Simulation summary

crystal; case; method; remark; result
gaseous ZnEt2(NHMe2); name: (dimethylamine)diethylzinc; ωB97M-V//ωB97X-D3(BJ); not checked against measurements; "vertical IE 7.94 eV; ionization energy (adiabatic) 7.07 eV"
gaseous SiF2ClBr; name: bromochlorodifluorosilane; ωB97M-V//ωB97X-D3(BJ); -; "vertical IE 11.69 eV; ionization energy (adiabatic) 11.26 eV"
gaseous GaH2(SMe); name: dihydrido(methanethiolato)gallium; B2GP-PLYP-D3(BJ)//ωB97X-D3(BJ); not checked against measurements; "vertical IE 9.25 eV; ionization energy (adiabatic) 8.81 eV; adiabatic electron affinity (AEA) 0.33 eV; vertical detachment energy of the anion 1.18 eV"
gaseous C2F3I; name: trifluoroiodoethylene; r2SCAN-D4//ωB97X-D3(BJ); this method's mean absolute error is over its lab check's limit; vertical IE 9.15 eV
gaseous Si(vinyl)F3; name: trifluoro(vinyl)silane; PBE0-D3(BJ)//ωB97X-D3(BJ); not checked against measurements; "vertical IE 11.27 eV; ionization energy (adiabatic) 10.50 eV"
gaseous Te(NMe2)2; name: bis(dimethylamido)tellurium; CCSD(T)//ωB97X-D3(BJ); not checked against measurements; "vertical IE 7.91 eV; ionization energy (adiabatic) 7.15 eV; adiabatic electron affinity (AEA) 0.44 eV; vertical detachment energy of the anion 1.48 eV"
gaseous PdBr; name: palladium monobromide; ωB97M-V//ωB97X-D3(BJ); "not checked against measurements; includes a large, rough spin-orbit shift"; "vertical IE 9.26 eV; ionization energy (adiabatic) 9.26 eV"
gaseous AlBr3(NCMe); name: (acetonitrile)tribromoaluminium; ωB97M-V//ωB97X-D3(BJ); not checked against measurements; "vertical IE 9.71 eV; ionization energy (adiabatic) 9.11 eV; E(neutral) − E(anion) with both at the neutral equilibrium geometry 0.04 eV; adiabatic electron affinity (AEA) 1.32 eV; vertical detachment energy of the anion 3.02 eV"
gaseous AsH(NHMe)2; name: bis(methylamino)arsine; ωB97M-V//ωB97X-D3(BJ); not checked against measurements; "vertical IE 8.59 eV; ionization energy (adiabatic) 7.90 eV"
gaseous MoF3Cl; name: chlorotrifluoromolybdenum; CCSD(T)//ωB97X-D3(BJ); "not checked against measurements; a large triples correction"; vertical IE 9.62 eV
gaseous Ge(OH)(hfac); name: (hexafluoroacetylacetonato)(hydroxo)germanium; ωB97M-V//ωB97X-D3(BJ); not checked against measurements; "vertical IE 9.95 eV; ionization energy (adiabatic) 9.14 eV; E(neutral) − E(anion) with both at the neutral equilibrium geometry 1.44 eV; adiabatic electron affinity (AEA) 2.17 eV; vertical detachment energy of the anion 2.78 eV"
gaseous AsI2; name: arsenic diiodide; r2SCAN-D4//ωB97X-D3(BJ); not checked against measurements; "vertical IE 8.00 eV; ionization energy (adiabatic) 8.02 eV"
gaseous TaOI2; name: diiodooxotantalum; PBE0-D3(BJ)//ωB97X-D3(BJ); not checked against measurements; "vertical IE 8.53 eV; ionization energy (adiabatic) 8.15 eV"
gaseous BeF; name: beryllium monofluoride; ωB97M-V//ωB97X-D3(BJ); not checked against measurements; "vertical IE 8.96 eV; ionization energy (adiabatic) 8.92 eV; E(neutral) − E(anion) with both at the neutral equilibrium geometry 1.10 eV; adiabatic electron affinity (AEA) 1.14 eV; vertical detachment energy of the anion 1.17 eV"
gaseous Sb(vinyl)2; name: divinylantimony; PBE0-D3(BJ)//ωB97X-D3(BJ); not checked against measurements; "vertical IE 7.20 eV; ionization energy (adiabatic) 7.19 eV; E(neutral) − E(anion) with both at the neutral equilibrium geometry 1.18 eV; adiabatic electron affinity (AEA) 1.31 eV; vertical detachment energy of the anion 1.30 eV"
gaseous WO2F2; name: difluorodioxotungsten; r2SCAN-D4//ωB97X-D3(BJ); not checked against measurements; "vertical IE 11.95 eV; ionization energy (adiabatic) 11.67 eV; E(neutral) − E(anion) with both at the neutral equilibrium geometry 0.44 eV; adiabatic electron affinity (AEA) 1.55 eV; vertical detachment energy of the anion 2.59 eV"
gaseous ZrCl(NH2); name: amidochlorozirconium; B2GP-PLYP-D3(BJ)//ωB97X-D3(BJ); "not checked against measurements; a ground state's spin is unsure"; "vertical IE 6.77 eV; ionization energy (adiabatic) 6.54 eV; E(neutral) − E(anion) with both at the neutral equilibrium geometry 0.81 eV; adiabatic electron affinity (AEA) 0.97 eV"
gaseous AlH2Me; name: dihydrido(methyl)aluminium; r2SCAN-D4//ωB97X-D3(BJ); this method's mean absolute error is over its lab check's limit; vertical IE 10.23 eV
gaseous AlMe(NH2); name: amido(methyl)aluminium; ωB97M-V//ωB97X-D3(BJ); not checked against measurements; "vertical IE 7.14 eV; ionization energy (adiabatic) 6.24 eV; E(neutral) − E(anion) with both at the neutral equilibrium geometry 0.68 eV; adiabatic electron affinity (AEA) 0.99 eV; vertical detachment energy of the anion 1.21 eV"
gaseous ZnI2; name: zinc diiodide; ωB97M-V//ωB97X-D3(BJ); -; vertical IE 9.75 eV
gaseous GeMe3(OSiH3); name: trimethyl(siloxy)germane; B2GP-PLYP-D3(BJ)//ωB97X-D3(BJ); not checked against measurements; "vertical IE 10.07 eV; ionization energy (adiabatic) 9.17 eV"
gaseous Cr(CO)6; name: hexacarbonylchromium; B2GP-PLYP-D3(BJ)//ωB97X-D3(BJ); -; vertical IE 9.35 eV
gaseous InH2(SMe); name: dihydrido(methanethiolato)indium; CCSD(T)//ωB97X-D3(BJ); not checked against measurements; "vertical IE 9.02 eV; ionization energy (adiabatic) 8.55 eV; E(neutral) − E(anion) with both at the neutral equilibrium geometry 0.17 eV; adiabatic electron affinity (AEA) 0.75 eV; vertical detachment energy of the anion 1.51 eV"
gaseous AsH(SiH3); name: hydrido(silyl)arsenic; PBE0-D3(BJ)//ωB97X-D3(BJ); not checked against measurements; "vertical IE 9.08 eV; adiabatic ionization energy (AIE) including structural rearrangement of the cation 8.07 eV; E(neutral) − E(anion) with both at the neutral equilibrium geometry 1.54 eV; adiabatic electron affinity (AEA) 1.70 eV; vertical detachment energy of the anion 1.80 eV"